DFT results

When orthorhombic Ba$_2$HgAs$_2$ (Cmc2$_1$) ((001) plane strained biaxially by -2.4%) is calculated with HSE06, the computed minimum direct band gap is 0.636 eV. We ran HSE06 on LaTlSeTe (P-6m2) (-1.6% biaxial strain in the (0001) plane) and found that its computed minimum direct band gap is 2.684 eV, its strain energy per atom is 3.616 meV/atom and its mean biaxial stress (tension positive) is -1.018 GPa. We ran HSE06+D3 on C14H14N4O6 (P-1) (+1.2% uniaxial strain along [010]) and found that its computed minimum direct band gap is 3.584 eV, its strain energy per atom is 0.009 meV/atom and its uniaxial stress (+ tensile, − compressive) is 0.109 GPa. We ran evGW0@r²SCAN on rhombohedral silver cyanide (AgCN) (R3m) ((11$\bar{2}$0) plane strained biaxially by -0.5%) and found that its computed minimum direct band gap is 6.512 eV. We ran HSE06 on CdHgZn2Te4 (Pm) (+2.4% biaxial strain in the (001) plane) and found that its computed minimum direct band gap is 0.965 eV, its hole eff. mass (directional harmonic avg.) is 0.217 mₑ, its strain energy per atom is 8.163 meV/atom and its mean biaxial stress (tension positive) is 1.754 GPa. When monoclinic SnGeSTe (Pm) (uniaxially strained by +3% along [010], zero transverse strain) is calculated with HSE06, the computed minimum direct band gap is 1.075 eV and the hole eff. mass (directional harmonic avg.) is 0.266 mₑ. We ran evGW0@r²SCAN on SrGaSiH (P3m1) (+2.4% biaxial strain in the (10-10) plane) and found that its computed minimum direct band gap is 1.688 eV. When anatase (titanium dioxide) is calculated with HSE06, the computed minimum direct band gap is 4.022 eV and the total-energy difference E − E_Pbcn is -27.98 meV/atom. As measured, it has a smallest direct gap of 3.5 eV (anatase). When Cd2GeSiN4 (I-42m) is calculated with B3PW91, the computed minimum direct band gap is 2.204 eV. We ran HSE06 on CuNCO (Cm) and found that its computed minimum direct band gap is 4.335 eV and its hole eff. mass (directional harmonic avg.) is 2.953 mₑ. When monoclinic Rb$_2$HgSe$_2$ (C2/m) (in the Cs$_2$HgSe$_2$ lattice) is calculated with r²SCAN0, the computed minimum direct band gap is 3.220 eV. When trigonal NaAg$_2$TlSe$_2$ (P$\bar{3}$m1) is calculated with HSE06, the computed minimum direct band gap is 0.717 eV. When wurtzite zinc selenide (P6$_3$mc) (uniaxial strain ε = +1.5% along [11$\bar{2}$0]) is calculated with GLLB-SC, the computed minimum direct band gap is 2.170 eV. In experiments on unstrained ZnSe (wurtzite, P63mc), the band gap is 2.8 eV (0 K, direct). When triclinic Zn$_5$HgS$_6$ (P1) is calculated with LDA, the computed minimum direct band gap is 1.200 eV. When trigonal Cd$_2$Hg$_2$SeTe$_3$ (P3m1) is calculated with PBE0-1/3, the computed minimum direct band gap is 1.093 eV. We ran OFR2 on monoclinic Mg$_2$Cu$_4$SiGeS$_6$Se$_2$ (Cm) (15 GPa) and found that its computed minimum direct band gap is 1.111 eV. We ran LDA on delafossite silver aluminate (R$\bar{3}$m) (uniaxial strain ε = +1.5% along [11$\bar{2}$0]) and found that its computed minimum direct band gap is 2.749 eV. When orthorhombic InGa$_4$P$_3$Sb$_2$ (Imm2) (uniaxial strain ε = -0.8% along [001]) is calculated with HSE06, the computed minimum direct band gap is 0.785 eV, the strain energy per atom is 0.414 meV/atom and the uniaxial stress (+ tensile, − compressive) is -0.638 GPa. We ran evGW@r²SCAN on rhombohedral In$_6$AlSb$_7$ (R3m) (remark: doubtful: differences from other cells or methods may come from unequal k-meshes, smearings or other settings) and found that its computed minimum direct band gap is 0.664 eV. We ran HSE06 on scrutinyite (lead dioxide) (2 GPa) and found that its computed minimum direct band gap is 0.275 eV. We ran HSE06 on tetragonal yttrium oxytelluride (Y$_2$O$_2$Te) (I4/mmm) and found that its computed minimum direct band gap is 3.053 eV and its hole eff. mass (directional harmonic avg.) is 0.413 mₑ. When CdZn2S2Se (R3m) is calculated with CAM-B3LYP, the computed minimum direct band gap is 4.639 eV. We ran GW (G0W0@r²SCAN) on triclinic C$_9$H$_{11}$NO$_3$ (P1) (1 GPa) and found that its computed minimum direct band gap is 5.835 eV. When Ba2GaAgO4 (P4/mmm) is calculated with AM05, the computed minimum direct band gap is 1.332 eV. When monoclinic C$_4$Br$_2$F$_6$Te (C2/c) is calculated with r²SCAN+rVV10, the computed minimum direct band gap is 2.743 eV. We ran MGGAC on monoclinic gold(III) chloride (AuCl$_3$) (P2$_1$/c) (0.5 GPa) and found that its computed minimum direct band gap is 1.788 eV. We ran GW (G0W0@r²SCAN) on In2Ga2Te3Se3 (Cm) and found that its computed minimum direct band gap is 1.171 eV. We ran HSE06 on hexagonal Cs$_4$K$_2$SbP (P$\bar{6}$m2) (uniaxial strain ε = +2% along [0001]) and found that its computed minimum direct band gap is 0.840 eV, its strain energy per atom is 0.867 meV/atom and its uniaxial stress (+ tensile, − compressive) is 0.292 GPa. When K2ThF6 (P-62m) is calculated with HSE06, the computed minimum direct band gap is 9.115 eV. We ran HSE06 on rhombohedral PbGe$_3$Te$_4$ (R3m) and found that its computed minimum direct band gap is 1.062 eV and its median ħω of optical transitions is 2.676 eV. We ran TASK on orthorhombic ordered Sn$_{0.75}$Si$_{0.25}$ (Pmma) and found that its computed minimum direct band gap is 0.172 eV. When triclinic C$_{18}$H$_{16}$Cl$_2$N$_4$Pd (P$\bar{1}$) is calculated with rVV10, the computed minimum direct band gap is 2.312 eV.